Relaxed structures from a DFT study of a Si dangling bond (backed by two Si and one O) near the interface of SiO2 on Si0.75Ge0.25(001) strained to Si

They can include metastable forms and reference structures, such as a clean host or a free molecule. Learned potentials proposed many of the starting structures, and made any amorphous part.

A reaction's end (Ge20H6O69Si113, charge +1, net moment 1 μB), relaxed in r2SCAN:
208
Lattice="10.8886 0 0 0 10.8886 0 0.5327 0.1803 30.2467" pbc="T T T"
O 2.822 8.194 0.161
O 8.36 2.71 0.251
Si 1.685 1.085 0.425
Si 1.653 7.104 0.592
Si 7.252 1.578 0.731
Si 4.343 4.133 0.661
Si 7.465 7.388 0.725
Si 9.154 9.116 0.729
Si 3.969 9.276 0.66
Si 9.432 3.825 0.815
H 0.932 2.4 0.899
Si 2.819 5.461 1.882
Si 5.677 2.774 2.018
Si 8.314 5.55 1.952
Si 0.093 8.201 1.957
Si 5.618 8.187 1.953
Si 2.881 10.845 2.075
Si 8.287 10.854 2.064
Si 10.906 2.78 2.288
Si 4.248 1.42 3.339
Si 4.238 6.783 3.285
Si 1.56 4.135 3.389
Si 7.007 4.147 3.369
Si 9.705 6.808 3.374
Si 1.452 9.506 3.383
Si 6.875 9.555 3.411
Si 9.668 1.227 3.475
Si 2.907 2.759 4.739
Si 8.364 2.765 4.73
Si 2.901 8.167 4.679
Si 8.313 8.19 4.716
Ge 0.141 5.444 4.797
Ge 5.565 5.437 4.753
Ge 5.533 10.912 4.797
Ge 0.149 10.813 4.866
Ge 1.54 1.399 6.166
Ge 6.98 1.413 6.154
Si 4.225 4.079 6.175
Si 9.676 4.057 6.183
Ge 1.565 6.843 6.161
Ge 6.965 6.841 6.153
Si 4.175 9.508 6.155
Si 9.623 9.472 6.205
Si 5.593 2.756 7.548
Si 8.32 5.429 7.529
Si 5.562 8.194 7.536
Si 2.866 10.876 7.547
Si 0.142 2.727 7.565
Si 2.895 5.442 7.558
Si 0.137 8.161 7.55
Si 8.314 10.888 7.553
Si 4.218 1.382 8.872
Si 9.657 1.371 8.927
Si 1.531 4.068 8.904
Si 6.972 4.086 8.913
Si 4.225 6.832 8.923
Si 9.673 6.788 8.889
Si 1.498 9.521 8.905
Si 6.933 9.537 8.901
Si 8.313 8.162 10.224
Si 2.907 2.738 10.272
Si 8.319 2.746 10.304
Ge 5.591 5.439 10.303
Ge 11.023 5.402 10.283
Si 2.868 8.2 10.288
Ge 5.543 10.908 10.28
Ge 11.013 10.864 10.31
Ge 1.556 1.374 11.688
Ge 6.906 1.417 11.713
Si 4.234 4.068 11.703
Si 9.674 4.063 11.716
Ge 1.53 6.792 11.686
Ge 6.995 6.834 11.706
Si 9.611 9.472 11.653
Si 4.182 9.567 11.695
Si 10.949 8.103 13.016
Si 5.572 8.235 13.008
Si 8.236 10.821 12.993
Si 11.059 2.719 13.058
Si 2.926 5.431 13.08
Si 8.35 5.432 13.106
Si 2.875 10.905 13.146
Si 5.55 2.782 13.172
Si 9.62 1.287 14.252
Si 1.433 9.429 14.322
Si 1.57 4.057 14.422
Si 4.283 6.884 14.383
Si 6.892 9.528 14.439
Si 6.989 4.136 14.512
Si 9.659 6.802 14.51
Si 4.197 1.42 14.573
Si 10.908 10.751 15.59
Si 8.388 2.65 15.703
Si 2.818 8.158 15.707
Ge 11.103 5.412 15.826
Si 8.282 8.219 15.815
Ge 5.782 5.739 15.855
Ge 5.591 10.916 15.915
Si 3.037 2.971 15.963
O 1.083 0.902 16.284
Si 10.084 3.62 16.988
Si 4.22 4.602 17.099
Si 1.826 6.576 17.131
Si 3.963 9.615 17.102
Si 9.43 9.759 17.104
Si 7.311 1.165 17.157
Si 0.813 2.004 17.445
O 2.323 2.62 17.459
Ge 6.945 7.185 17.513
O 3.039 5.608 17.658
O 8.38 10.907 17.655
H 3.028 10.544 17.795
H 9.645 3.989 18.345
O 5.03 3.986 18.368
O 1.113 7.218 18.444
O 10.004 8.97 18.423
O 6.819 2.021 18.455
Si 5.342 8.571 18.624
O 11.187 1.188 18.745
Si 6.335 3.413 19.123
O 7.559 4.485 19.169
O 9.598 6.422 19.198
Si 10.64 7.676 19.175
Si 8.017 6.038 19.395
O 5.933 9.867 19.465
O 4.76 7.539 19.77
Si 10.911 1.244 20.335
O 5.864 3.109 20.623
O 9.324 1.196 20.715
O 11.045 8.144 20.668
O 0.668 2.622 20.842
O 4.636 0.803 21.026
O 7.747 6.357 20.98
Si 5.632 10.424 20.963
O 0.694 10.792 20.968
O 3.26 2.995 21.201
Si 4.559 7.683 21.378
Si 4.708 2.361 21.461
O 1.591 4.981 21.583
Si 10.924 9.455 21.607
O 7.028 10.918 21.582
Si 1.778 3.362 21.743
O 3.032 7.286 21.729
Si 8.587 0.271 21.836
O 4.93 9.211 21.788
O 9.342 9.728 21.855
O 5.513 6.684 22.211
Si 7.015 6.133 22.414
Si 2.308 6.08 22.525
O 6.992 4.572 22.868
O 5.175 2.569 23.003
O 0.766 9.18 23.013
O 1.509 2.833 23.245
O 8.733 0.979 23.277
O 3.439 5.257 23.345
O 1.277 6.677 23.612
O 7.697 6.986 23.617
Si 6.19 3.531 23.825
H 1.998 3.208 23.983
Si 0.645 8.055 24.159
O 10.005 7.776 24.526
Si 8.052 1.217 24.712
O 7.181 2.578 24.674
O 5.342 4.409 24.896
Si 3.901 5.126 24.875
Si 8.563 7.251 24.955
O 7.136 10.813 25.118
O 2.766 4.165 25.539
O 1.403 8.569 25.473
O 3.982 6.574 25.578
O 9.257 1.432 25.773
O 8.702 5.853 25.785
O 7.93 8.4 25.922
O 5.407 8.819 25.928
H 2.821 10.604 26.025
Si 6.835 9.578 26.129
O 0.695 2.719 26.327
Si 4.506 7.668 26.647
Si 2.142 9.44 26.603
Si 10.109 2.261 26.849
Si 1.963 3.591 26.809
O 9.324 3.632 27.23
Si 8.911 5.204 27.248
O 3.236 8.44 27.299
O 2.966 2.631 27.647
O 6.84 10.237 27.623
O 5.162 4.159 27.694
O 1.538 4.849 27.725
O 1.044 9.97 27.678
O 5.354 6.844 27.771
O 10.084 6.046 28.026
O 10.349 1.234 28.097
O 5.244 1.48 28.068
O 7.52 5.323 28.058
Si 4.423 2.848 28.306
Si 5.943 5.445 28.333
Si 6.109 0.271 28.727
Si 11.028 10.79 28.718
Si 0.546 5.553 28.779
O 9.952 9.803 29.416
O 1.375 6.738 29.511
H 7.692 7.32 29.544
O 5.108 10.221 29.595
O 7.225 0.978 29.658
O 4.202 3.183 29.893
O 10.977 4.434 29.858
O 5.706 5.363 29.945
O 1.088 0.362 29.971

A reaction's end (Ge20H6O69Si113, charge +1, net moment 1 μB), relaxed in r2SCAN:
208
Lattice="10.8886 0 0 0 10.8886 0 0.5327 0.1803 30.2467" pbc="T T T"
O 8.361 2.697 0.249
O 2.831 8.179 0.159
Si 1.199 1.579 0.459
Si 1.66 7.089 0.59
Si 3.997 9.242 0.64
Si 7.256 1.566 0.735
Si 4.352 4.111 0.655
Si 7.494 7.367 0.725
Si 9.167 9.115 0.737
Si 9.459 3.787 0.824
H 2.584 0.946 0.924
Si 2.817 5.433 1.871
Si 5.636 8.156 1.949
Si 5.692 2.771 2.027
Si 8.344 5.527 1.954
Si 0.104 8.196 1.955
Si 3.004 10.786 2.145
Si 8.287 10.845 2.075
Si 0.065 2.647 2.209
Si 1.541 4.086 3.345
Si 4.225 6.774 3.273
Si 4.292 1.424 3.384
Si 7.009 4.156 3.378
Si 9.717 6.802 3.378
Si 1.428 9.545 3.368
Si 6.875 9.54 3.41
Si 9.624 1.251 3.501
Si 2.899 2.76 4.736
Si 2.901 8.185 4.658
Si 8.318 8.182 4.716
Si 8.338 2.766 4.756
Ge 0.155 5.414 4.772
Ge 5.555 5.444 4.752
Ge 5.562 10.895 4.827
Ge 0.124 10.834 4.868
Ge 1.556 6.841 6.134
Ge 1.537 1.399 6.168
Ge 6.978 1.42 6.186
Si 4.216 4.082 6.172
Si 9.675 4.059 6.182
Ge 6.962 6.84 6.153
Si 4.171 9.505 6.158
Si 9.619 9.472 6.206
Si 8.319 5.429 7.528
Si 2.891 5.453 7.549
Si 0.135 8.156 7.541
Si 5.561 8.192 7.539
Si 2.86 10.876 7.547
Si 0.139 2.731 7.567
Si 5.576 2.758 7.557
Si 8.317 10.888 7.564
Si 4.206 1.384 8.878
Si 9.66 1.373 8.932
Si 1.527 4.077 8.899
Si 6.968 4.087 8.912
Si 4.222 6.833 8.923
Si 9.668 6.791 8.887
Si 1.493 9.516 8.901
Si 6.928 9.54 8.904
Si 8.31 8.164 10.224
Si 2.898 2.744 10.273
Si 8.315 2.748 10.304
Ge 5.589 5.44 10.303
Ge 11.017 5.406 10.282
Si 2.865 8.202 10.287
Ge 5.537 10.912 10.282
Ge 11.013 10.862 10.31
Ge 1.551 1.377 11.689
Ge 6.903 1.42 11.713
Si 4.23 4.07 11.703
Si 9.67 4.066 11.716
Ge 1.525 6.795 11.685
Ge 6.992 6.836 11.706
Si 9.607 9.475 11.653
Si 4.178 9.57 11.695
Si 10.945 8.106 13.016
Si 5.569 8.238 13.007
Si 8.233 10.824 12.993
Si 11.053 2.721 13.058
Si 2.922 5.434 13.078
Si 8.347 5.434 13.107
Si 2.872 10.908 13.145
Si 5.546 2.785 13.172
Si 9.615 1.289 14.254
Si 1.428 9.434 14.32
Si 1.566 4.059 14.419
Si 4.279 6.887 14.38
Si 6.889 9.531 14.439
Si 6.986 4.139 14.512
Si 9.656 6.804 14.51
Si 4.195 1.423 14.573
Si 10.905 10.755 15.591
Si 8.384 2.653 15.705
Si 2.813 8.16 15.703
Ge 11.099 5.413 15.825
Si 8.28 8.223 15.815
Ge 5.779 5.743 15.853
Ge 5.588 10.919 15.915
Si 3.034 2.975 15.959
O 1.08 0.904 16.286
Si 10.082 3.621 16.989
Si 4.216 4.605 17.096
Si 1.822 6.578 17.129
Si 3.958 9.616 17.097
Si 9.428 9.762 17.105
Si 7.308 1.167 17.159
Si 0.814 2.007 17.446
O 2.323 2.624 17.456
Ge 6.942 7.188 17.511
O 3.036 5.611 17.656
O 8.376 10.909 17.657
H 3.023 10.545 17.792
H 9.644 3.991 18.346
O 5.027 3.988 18.364
O 1.111 7.222 18.442
O 10.001 8.974 18.425
O 6.815 2.022 18.457
Si 5.335 8.572 18.62
O 11.194 1.195 18.75
Si 6.33 3.417 19.121
O 7.555 4.488 19.166
O 9.597 6.425 19.197
Si 10.639 7.679 19.176
Si 8.015 6.041 19.391
O 5.921 9.871 19.458
O 4.755 7.54 19.767
Si 10.911 1.246 20.339
O 5.857 3.117 20.621
O 9.321 1.192 20.707
O 11.048 8.146 20.669
O 0.66 2.625 20.855
O 4.632 0.81 21.025
O 7.743 6.362 20.974
Si 5.623 10.428 20.957
O 0.694 10.795 20.972
O 3.252 3.003 21.202
Si 4.554 7.685 21.374
Si 4.702 2.369 21.46
O 1.577 4.984 21.609
Si 10.925 9.456 21.609
O 7.024 10.912 21.573
O 3.029 7.283 21.727
Si 8.583 0.266 21.826
Si 1.772 3.364 21.755
O 4.919 9.216 21.782
O 9.341 9.725 21.851
O 5.511 6.691 22.208
Si 7.012 6.138 22.409
Si 2.31 6.084 22.539
O 6.99 4.577 22.863
O 5.169 2.576 23.002
O 0.767 9.183 23.016
O 8.726 0.976 23.266
O 1.514 2.824 23.255
O 3.447 5.256 23.347
O 1.306 6.694 23.643
O 7.697 6.992 23.608
Si 6.19 3.535 23.82
H 2.008 3.198 23.991
Si 0.65 8.069 24.173
O 10.009 7.769 24.518
Si 8.05 1.217 24.701
O 7.18 2.579 24.665
O 5.35 4.413 24.898
Si 3.907 5.126 24.877
Si 8.565 7.251 24.946
O 7.135 10.816 25.119
O 2.774 4.162 25.541
O 1.376 8.606 25.497
O 3.985 6.574 25.579
O 9.264 1.438 25.75
O 8.696 5.853 25.775
O 7.937 8.402 25.914
O 5.413 8.817 25.935
H 2.839 10.611 26.031
Si 6.841 9.576 26.127
O 0.701 2.717 26.33
Si 2.151 9.458 26.62
Si 4.509 7.666 26.651
Si 10.108 2.265 26.833
Si 1.971 3.588 26.811
O 9.322 3.634 27.213
Si 8.911 5.206 27.238
O 3.238 8.439 27.299
O 2.972 2.626 27.649
O 6.856 10.228 27.626
O 5.167 4.152 27.688
O 1.545 4.846 27.726
O 1.087 10.005 27.722
O 5.351 6.838 27.776
O 5.255 1.466 28.043
O 10.088 6.046 28.01
O 10.326 1.234 28.08
O 7.523 5.325 28.052
Si 4.436 2.834 28.298
Si 5.946 5.437 28.33
Si 6.115 0.265 28.719
Si 11.037 10.823 28.732
Si 0.544 5.55 28.773
O 9.984 9.812 29.431
O 1.369 6.734 29.511
H 7.709 7.312 29.545
O 5.108 10.216 29.585
O 7.218 0.975 29.662
O 10.966 4.427 29.844
O 4.237 3.146 29.889
O 5.713 5.347 29.943
O 1.063 0.484 29.977

A reaction's end (Ge20H6O69Si113, charge +1, net moment 1 μB), relaxed in HSE06:
208
Lattice="10.8886 0 0 0 10.8886 0 0.5327 0.1803 30.2467" pbc="T T T"
O 2.828 8.191 0.187
O 8.357 2.712 0.286
Si 1.685 1.088 0.441
Si 1.662 7.099 0.611
Si 4.353 4.132 0.663
Si 9.166 9.119 0.75
Si 3.973 9.274 0.678
Si 7.253 1.576 0.753
Si 9.422 3.831 0.844
Si 7.474 7.394 0.752
H 0.907 2.39 0.935
Si 2.833 5.46 1.892
Si 5.675 2.772 2.03
Si 8.309 5.554 1.978
Si 0.098 8.195 1.973
Si 5.622 8.188 1.97
Si 2.88 10.837 2.09
Si 8.29 10.852 2.079
Si 10.902 2.783 2.309
Si 4.246 1.419 3.348
Si 4.243 6.782 3.296
Si 1.57 4.136 3.396
Si 7.004 4.145 3.382
Si 9.707 6.808 3.388
Si 1.453 9.5 3.396
Si 6.879 9.554 3.423
Si 9.667 1.224 3.489
Si 2.908 2.758 4.746
Si 8.364 2.763 4.736
Si 2.905 8.165 4.686
Si 8.316 8.19 4.723
Ge 0.146 5.44 4.803
Ge 5.564 5.436 4.764
Ge 5.533 10.911 4.803
Ge 0.151 10.809 4.875
Ge 1.541 1.398 6.173
Ge 6.979 1.413 6.16
Si 4.223 4.077 6.182
Si 9.676 4.055 6.186
Ge 1.566 6.842 6.167
Ge 6.966 6.84 6.159
Si 4.175 9.507 6.16
Si 9.621 9.471 6.212
Si 5.591 2.756 7.55
Si 8.322 5.426 7.53
Si 5.561 8.194 7.538
Si 2.866 10.874 7.548
Si 0.139 2.727 7.568
Si 2.894 5.44 7.562
Si 0.135 8.16 7.551
Si 8.313 10.887 7.556
Si 4.217 1.382 8.869
Si 9.654 1.371 8.925
Si 1.53 4.066 8.902
Si 6.972 4.084 8.909
Si 4.223 6.833 8.922
Si 9.671 6.787 8.886
Si 1.497 9.518 8.901
Si 6.932 9.536 8.899
Si 8.312 8.16 10.216
Si 2.906 2.736 10.265
Si 8.316 2.745 10.299
Ge 5.59 5.438 10.296
Ge 11.021 5.403 10.278
Si 2.864 8.2 10.283
Ge 5.542 10.908 10.276
Ge 11.011 10.862 10.303
Si 9.608 9.47 11.643
Ge 1.555 1.372 11.679
Ge 6.904 1.417 11.71
Si 4.231 4.066 11.692
Si 9.67 4.063 11.706
Ge 1.528 6.793 11.683
Ge 6.993 6.834 11.698
Si 4.176 9.568 11.686
Si 11.054 2.718 13.041
Si 10.944 8.107 13.008
Si 5.565 8.235 12.993
Si 8.235 10.815 12.983
Si 2.927 5.428 13.068
Si 8.347 5.43 13.093
Si 2.872 10.902 13.136
Si 5.542 2.783 13.162
Si 9.621 1.286 14.235
Si 1.431 9.432 14.314
Si 1.565 4.053 14.4
Si 4.279 6.884 14.368
Si 6.884 9.525 14.423
Si 6.983 4.136 14.494
Si 9.65 6.804 14.492
Si 4.189 1.419 14.561
Si 10.901 10.752 15.577
Si 8.383 2.647 15.673
Si 2.816 8.155 15.693
Ge 11.098 5.412 15.794
Ge 5.779 5.742 15.839
Si 8.264 8.211 15.797
Si 3.022 2.969 15.944
Ge 5.585 10.913 15.897
O 1.065 0.886 16.301
Si 10.075 3.623 16.952
Si 7.308 1.166 17.132
Si 4.21 4.599 17.073
Si 1.819 6.57 17.108
Si 3.962 9.61 17.088
Si 9.414 9.753 17.073
Si 0.8 2.012 17.435
O 2.307 2.624 17.434
Ge 6.937 7.18 17.507
O 3.032 5.605 17.63
O 8.374 10.907 17.622
H 3.026 10.539 17.775
O 5.03 3.986 18.335
H 9.622 4.007 18.299
O 6.818 2.031 18.421
O 1.097 7.209 18.414
O 9.993 8.957 18.381
Si 5.334 8.57 18.619
O 11.172 1.235 18.755
Si 6.325 3.413 19.099
Si 10.631 7.676 19.148
O 7.548 4.483 19.162
O 9.59 6.425 19.193
Si 8.014 6.032 19.392
O 5.92 9.865 19.457
O 4.757 7.543 19.769
Si 10.901 1.264 20.343
O 5.839 3.103 20.591
O 11.045 8.164 20.629
O 9.317 1.21 20.727
O 0.654 2.632 20.872
O 4.63 0.798 21.017
O 7.752 6.341 20.978
Si 5.626 10.423 20.953
O 0.684 10.805 20.953
O 3.247 2.983 21.211
Si 4.7 2.356 21.447
Si 4.565 7.686 21.375
O 1.595 4.981 21.604
Si 10.917 9.463 21.578
O 7.024 10.914 21.566
O 3.044 7.279 21.729
Si 8.58 0.266 21.829
Si 1.774 3.363 21.762
O 4.926 9.215 21.782
O 9.336 9.727 21.824
O 5.531 6.703 22.209
Si 7.024 6.133 22.414
Si 2.313 6.087 22.533
O 6.977 4.575 22.871
O 5.182 2.561 22.981
O 0.752 9.183 22.984
O 8.721 0.946 23.282
O 1.511 2.837 23.264
O 3.44 5.269 23.359
O 1.283 6.698 23.609
O 7.721 6.972 23.616
Si 6.183 3.52 23.815
H 1.985 3.226 24.002
Si 0.647 8.076 24.144
O 10.015 7.792 24.531
Si 8.052 1.214 24.713
O 7.179 2.57 24.654
O 5.324 4.373 24.894
Si 3.903 5.122 24.883
Si 8.577 7.255 24.955
O 7.139 10.822 25.152
O 1.412 8.613 25.443
O 2.75 4.19 25.554
O 4.019 6.566 25.581
O 9.266 1.453 25.755
O 8.726 5.867 25.795
O 7.932 8.403 25.914
O 5.415 8.82 25.961
Si 6.842 9.579 26.15
H 2.841 10.617 26.062
O 0.707 2.717 26.351
Si 2.147 9.444 26.602
Si 4.513 7.661 26.66
Si 10.113 2.262 26.847
Si 1.974 3.59 26.826
O 9.33 3.633 27.229
Si 8.927 5.207 27.252
O 3.225 8.421 27.286
O 2.998 2.633 27.636
O 6.848 10.229 27.648
O 5.199 4.148 27.705
O 1.04 9.957 27.677
O 1.55 4.823 27.771
O 5.349 6.834 27.788
O 10.105 6.035 28.033
O 10.338 1.216 28.081
O 5.257 1.474 28.09
O 7.536 5.341 28.058
Si 4.445 2.847 28.313
Si 5.961 5.442 28.342
Si 6.118 0.265 28.749
Si 11.033 10.788 28.714
Si 0.554 5.543 28.805
O 9.973 9.806 29.441
O 1.384 6.724 29.536
H 7.707 7.317 29.574
O 5.116 10.221 29.619
O 7.227 0.974 29.684
O 1.106 0.387 29.944
O 4.209 3.19 29.893
O 10.966 4.444 29.893
O 5.726 5.354 29.952
